{"formula": "Co₂(TeO₃)F₂", "sg": "#62", "xc": "r²SCAN+U", "enthalpy of formation [eV per atom]": -1.7}
{"formula": "CaZn₂Sb₂", "sg": "#164", "xc": "HSEsol", "enthalpy of formation [eV per atom]": -0.6}
{"formula": "Li2Fe3Ir8Al3", "sg": "Pm-3m", "xc": "r2SCAN", "enthalpy of formation [eV per atom]": -0.5}
{"formula": "Ca₆Y₂O₉", "sg": "#164", "xc": "r2SCAN", "enthalpy of formation [eV per atom]": -3.4}
{"formula": "LiSm₂Ni₂", "sg": "#127", "xc": "PBEsol", "enthalpy of formation [eV per atom]": -0.2}
{"formula": "Li₄CaMg₄", "sg": "#139", "xc": "r2SCAN", "enthalpy of formation [eV per atom]": 0.0}
{"formula": "Tl₂Ba₅Mn₅(SO₄)₁₂", "sg": "#3", "xc": "r²SCAN+U", "enthalpy of formation [eV per atom]": -2.0}
{"formula": "LiSn₂Te₃", "sg": "#123", "xc": "r2SCAN", "enthalpy of formation [eV per atom]": -0.4}
{"formula": "LiBa₈Mg₂MnMo₄O₂₄", "sg": "#139", "xc": "r²SCAN+U", "enthalpy of formation [eV per atom]": -2.8}
{"formula": "Gd2VO2Se2", "sg": "R-3m", "xc": "r2SCAN", "enthalpy of formation [eV per atom]": -2.7}
{"formula": "CuPd(HCO₃)(NO₃)₃", "sg": "#2", "xc": "r²SCAN+U+rVV10", "enthalpy of formation [eV per atom]": -0.6}
{"formula": "BaHfTe₃", "sg": "#62", "xc": "r²SCAN+rVV10", "enthalpy of formation [eV per atom]": -1.4}
{"formula": "Si₇C₇F", "sg": "#164", "xc": "r²SCAN+rVV10", "enthalpy of formation [eV per atom]": -0.5}
{"formula": "NaTlF₄", "sg": "#141", "xc": "r²SCAN+rVV10", "enthalpy of formation [eV per atom]": -2.4}
{"formula": "RuCd₂H₆", "sg": "#148", "xc": "r²SCANh", "enthalpy of formation [eV per atom]": -0.1}
{"formula": "SbAsO₄", "sg": "#20", "xc": "HSE06", "enthalpy of formation [eV per atom]": -1.2}
{"formula": "ZnMnAs₂O₇", "sg": "#14", "xc": "r²SCAN+U", "enthalpy of formation [eV per atom]": -1.7}
{"formula": "Sr₇LaIr₄Nb₄O₂₄", "sg": "#1", "xc": "r2SCAN", "enthalpy of formation [eV per atom]": -2.6}
{"formula": "YNb₃O₆", "sg": "#8", "xc": "PBEsol", "enthalpy of formation [eV per atom]": -2.8}
{"formula": "zinc-blende beryllium telluride", "xc": "r2SCAN", "enthalpy of formation [eV per atom]": -0.5}
{"formula": "VMo₆S₈", "sg": "#1", "xc": "r2SCAN", "enthalpy of formation [eV per atom]": -0.8}
{"formula": "Na₈Mg₉Al₆SiP₁₆", "sg": "#8", "xc": "r2SCAN", "enthalpy of formation [eV per atom]": -0.8}
{"formula": "BiInTe₂", "sg": "#227", "xc": "r2SCAN", "enthalpy of formation [eV per atom]": -0.3}
{"formula": "Cs₃Pd₄PbSn", "sg": "#8", "xc": "r²SCAN+rVV10", "enthalpy of formation [eV per atom]": -0.3}
{"formula": "YVRu₂", "sg": "#225", "xc": "r2SCAN", "enthalpy of formation [eV per atom]": -0.2}
{"formula": "Au₃Zn", "sg": "#166", "xc": "r2SCAN", "enthalpy of formation [eV per atom]": -0.1}
{"formula": "Mg₃Ag₅", "sg": "#65", "xc": "r2SCAN", "enthalpy of formation [eV per atom]": -0.2}
{"formula": "Cs5As3O10", "sg": "P212121", "xc": "r²SCAN+rVV10", "enthalpy of formation [eV per atom]": -1.8}
{"formula": "Ra₃H", "sg": "#182", "xc": "r2SCAN", "enthalpy of formation [eV per atom]": -0.1}
{"formula": "Cu2HgGa", "sg": "P4/nmm", "xc": "r2SCAN", "enthalpy of formation [eV per atom]": 0.1}
{"formula": "InMo₃O₆", "sg": "#1", "xc": "r2SCAN", "enthalpy of formation [eV per atom]": -1.7}
{"formula": "BaHfSeS₂", "sg": "#62", "xc": "r2SCAN", "enthalpy of formation [eV per atom]": -2.1}